Simulation summary

Task: estimate the r²SCAN+rVV10 with HSE06 band edges result for an AlAs(110)/HgCdTe2(100) [zincblende (110)] heterostructure.
Answer: valence offset (film less substrate) -0.345 eV and conduction offset (film less substrate) 1.20 eV

Task: estimate the r²SCAN+rVV10 with HSE06 band edges result for a BaGeO3(001)/BaS(100) heterostructure.
Answer: valence offset (film less substrate) -2.57 eV and conduction offset (film less substrate) -0.125 eV

Task: estimate the r²SCAN+rVV10 with HSE06 band edges result for P63mc GaN(10-10) on Fm-3m BaS(100).
Answer: valence offset (film less substrate) 0.0367 eV and conduction offset (film less substrate) 0.171 eV

Task: estimate the r²SCAN+rVV10 with HSE06 band edges result for P4mm BaTiO3(110) on Pm-3m RbGeI3(110).
Answer: valence offset (film less substrate) -2.01 eV and conduction offset (film less substrate) 0.919 eV

Q: What does r²SCAN+rVV10 with HSE06 band edges give for P-3m1 Sm2O2S(01-11) on P21/c Ba2TiO4(001) (remark: 4f levels left out)?
A: The valence offset (film less substrate) is 1.14 eV and the conduction offset (film less substrate) is -0.691 eV.

Q: What does r²SCAN+rVV10 with HSE06 band edges give for P-3m1 SrMg2As2(0001) on R-3m Ba2NF(0001)?
A: The valence offset (film less substrate) is -0.191 eV and the conduction offset (film less substrate) is -0.172 eV.

Task: estimate the r²SCAN+rVV10 with HSE06 band edges result for a Se(10-10)/Cu2CdGeS4(110) heterostructure.
Answer: valence offset (film less substrate) -0.266 eV and conduction offset (film less substrate) -0.388 eV

Q: What does r²SCAN+rVV10 with HSE06 band edges give for an Ag2GeS3(110)/BaSnO3(100) heterostructure?
A: The valence offset (film less substrate) is 1.48 eV and the conduction offset (film less substrate) is 0.512 eV.

Task: estimate the r²SCAN+rVV10 with HSE06 band edges result for a ZnSe(100)/orthorhombic BaTiO3(100) heterostructure, lattice match 2.
Answer: valence offset (film less substrate) 1.81 eV and conduction offset (film less substrate) 0.632 eV

Task: estimate the r²SCAN+rVV10 with HSE06 band edges result for a NaLuS2(10-14)/CuGaSe2(110) heterostructure.
Answer: valence offset (film less substrate) -1.36 eV and conduction offset (film less substrate) 0.523 eV

Task: estimate the r²SCAN+rVV10 with HSE06 band edges result for I-42m Cu2HgGeS4(001) on Pnma Sb2Se3(100).
Answer: valence offset (film less substrate) 0.421 eV and conduction offset (film less substrate) 0.164 eV

Q: What does r²SCAN+rVV10 with HSE06 band edges give for a Te(10-10)/WSe2(0001) heterostructure?
A: The valence offset (film less substrate) is 0.486 eV and the conduction offset (film less substrate) is -0.518 eV.

Q: What does r²SCAN+rVV10 with HSE06 band edges give for a HgCdO2(100)/Ca3PN(100) heterostructure, lattice match 3?
A: The valence offset (film less substrate) is -1.73 eV and the conduction offset (film less substrate) is -1.50 eV.

Q: What does r²SCAN+rVV10 with HSE06 band edges give for a NdOCl(001)/GaAs(100) heterostructure (remark: 4f levels left out)?
A: The valence offset (film less substrate) is -3.22 eV and the conduction offset (film less substrate) is 1.41 eV.

Task: estimate the r²SCAN+rVV10 with HSE06 band edges result for an AgBr(110)/BaSnO3(110) heterostructure, lattice match 3.
Answer: valence offset (film less substrate) 1.02 eV and conduction offset (film less substrate) 0.376 eV

Q: What does r²SCAN+rVV10 with HSE06 band edges give for an InN(10-10)/PdS2(001) heterostructure?
A: The valence offset (film less substrate) is -0.882 eV and the conduction offset (film less substrate) is -1.10 eV.

Task: estimate the r²SCAN+rVV10 with HSE06 band edges result for a HoN(100)/CaWO4(001) heterostructure (remark: 4f levels left out).
Answer: valence offset (film less substrate) 4.68 eV and conduction offset (film less substrate) -0.0685 eV

Q: What does r²SCAN+rVV10 with HSE06 band edges give for Pnma LaAsTe(001) on I4/mmm K2HgO2(001)?
A: The valence offset (film less substrate) is 3.15 eV and the conduction offset (film less substrate) is 0.317 eV.

Q: What does r²SCAN+rVV10 with HSE06 band edges give for I41/amd TiO2(101) on F-43m BN(110)?
A: The valence offset (film less substrate) is -1.82 eV and the conduction offset (film less substrate) is -4.01 eV.

Task: estimate the r²SCAN+rVV10 with HSE06 band edges result for a PtP2(100)/ZnSiAs2(100) heterostructure.
Answer: valence offset (film less substrate) -0.497 eV and conduction offset (film less substrate) -0.434 eV

Q: What does r²SCAN+rVV10 with HSE06 band edges give for P3121 Se(10-10) on R3m InSe(0001)?
A: The valence offset (film less substrate) is 0.384 eV and the conduction offset (film less substrate) is 0.835 eV.

Task: estimate the r²SCAN+rVV10 with HSE06 band edges result for a Sr4As2O(001)/trigonal La2O3(0001) heterostructure.
Answer: valence offset (film less substrate) 3.02 eV and conduction offset (film less substrate) -0.506 eV

Task: estimate the r²SCAN+rVV10 with HSE06 band edges result for a cubic HfO2(110)/ZnGa2S4(100) heterostructure.
Answer: valence offset (film less substrate) 0.776 eV and conduction offset (film less substrate) 2.64 eV

Q: What does r²SCAN+rVV10 with HSE06 band edges give for a RbLuO2(0001)/YPO4(110) heterostructure, lattice match 2?
A: The valence offset (film less substrate) is 5.78 eV and the conduction offset (film less substrate) is 3.08 eV.

Task: estimate the r²SCAN+rVV10 with HSE06 band edges result for C2/c Y2MoO6(100) on Pnma GeS(001).
Answer: valence offset (film less substrate) -2.12 eV and conduction offset (film less substrate) -0.473 eV

Task: estimate the r²SCAN+rVV10 with HSE06 band edges result for an InGaSb2(100) [zincblende (110)]/PbTe(110) heterostructure, lattice match 3.
Answer: valence offset (film less substrate) 0.516 eV and conduction offset (film less substrate) 0.243 eV

Q: What does r²SCAN+rVV10 with HSE06 band edges give for a MgGeN2(010)/Rb2S(110) heterostructure?
A: The valence offset (film less substrate) is -0.753 eV and the conduction offset (film less substrate) is 0.453 eV.

Q: What does r²SCAN+rVV10 with HSE06 band edges give for a Ge3N4(10-10)/cubic La2O3(110) heterostructure?
A: The valence offset (film less substrate) is 0.963 eV and the conduction offset (film less substrate) is -0.124 eV.

Q: What does r²SCAN+rVV10 with HSE06 band edges give for a CdP2(100)/BiTaO4(010) heterostructure?
A: The valence offset (film less substrate) is 2.03 eV and the conduction offset (film less substrate) is -0.0657 eV.

Q: What does r²SCAN+rVV10 with HSE06 band edges give for a cubic ZnS(110)/RbCl(110) heterostructure?
A: The valence offset (film less substrate) is 2.43 eV and the conduction offset (film less substrate) is -0.459 eV.

Q: What does r²SCAN+rVV10 with HSE06 band edges give for I4/mmm KrF2(112) on P63/mmc WSe2(0001)?
A: The valence offset (film less substrate) is -4.24 eV and the conduction offset (film less substrate) is -1.01 eV.

Task: estimate the r²SCAN+rVV10 with HSE06 band edges result for a CuBS2(101)/SrSe(100) heterostructure.
Answer: valence offset (film less substrate) 0.606 eV and conduction offset (film less substrate) 0.403 eV